First-principles data

compound & space group & functional & remark & phonon-limited resistivity at 373 K (along a) [μΩ cm] & phonon-limited resistivity at 373 K (along c) [μΩ cm] & phonon-limited resistivity at 373 K (averaged over directions) [μΩ cm] \\
\hline
alpha-ThSi2-type LaSi2 & I41/amd, tetragonal & r²SCAN + Boltzmann transport & this method missed its lab check & 28.8 & 30.7 & 29.4 \\
hcp Pb & P63/mmc & PBEsol + Boltzmann transport & the phonons aren't converged; the lattice has imaginary phonons at 295 K in one or more functionals; the mean free path is too short for Boltzmann transport to be reliable & 19.5 & 16.7 & 18.4 \\